First-principles data

When As replacing Si at the (114)[1-10] STGB in C11b MoSi$_{2}$ (0.81 nm² per solute atom) is calculated with RPBE (remark: not checked against measurements), the minimum segregation energy over all sites, relative to a substitutional site in bulk MoSi$_{2}$ (negative if bound) is -0.52 eV.